DFT results

GaSe, free-standing 2D crystal
functional: DFT-PBE
directional harmonic mean hole mass ⟨1/m_h*⟩⁻¹: 0.431 mₑ

Ba2ZrTiO6 in P4/mmm
functional: r2SCAN+SOC
remark: doubtful
directional harmonic mean hole mass ⟨1/m_h*⟩⁻¹: 1.357 mₑ

Sr₂ZrSnO₆ in Fm3̄m
functional: DFT-r2SCAN
remark: doubtful
directional harmonic mean hole mass ⟨1/m_h*⟩⁻¹: 1.224 mₑ

ZnGeN₂ in R3̄m
functional: DFT-PBE
directional harmonic mean hole mass ⟨1/m_h*⟩⁻¹: 0.635 mₑ

K₃Sb₂Cl₉ in P321, +3% biaxial strain in the (0001) plane
functional: DFT-PBEsol
directional harmonic mean hole mass ⟨1/m_h*⟩⁻¹: 0.767 mₑ
strain energy: 1.408 meV per atom
average in-plane normal stress (+ tensile, − compressive): 0.296 GPa

ordered ZnS₀.₇₅Se₀.₂₅ in Pm
functional: DFT (LDA)
directional harmonic mean hole mass ⟨1/m_h*⟩⁻¹: 0.397 mₑ

BaPbTi2O6 in I4mm
functional: DFT-PBEsol
directional harmonic mean hole mass ⟨1/m_h*⟩⁻¹: 0.863 mₑ

MgSiO₃ in C2/m, +2% biaxial strain in the (001) plane, other dimensions held
functional: DFT (LDA)
remark: doubtful
directional harmonic mean hole mass ⟨1/m_h*⟩⁻¹: 6.248 mₑ

Bi2InGaO6 in P-6m2
functional: DFT-PBE
directional harmonic mean hole mass ⟨1/m_h*⟩⁻¹: 1.351 mₑ

RbBiO2 in R-3m
functional: DFT (LDA)
remark: doubtful
directional harmonic mean hole mass ⟨1/m_h*⟩⁻¹: 1.786 mₑ

BaCaSn2O6 in Pmm2
functional: DFT-PBEsol
remark: doubtful
directional harmonic mean hole mass ⟨1/m_h*⟩⁻¹: 1.341 mₑ

ordered In₀.₈Al₀.₂N in I4/mmm
functional: DFT (LDA)
directional harmonic mean hole mass ⟨1/m_h*⟩⁻¹: 0.597 mₑ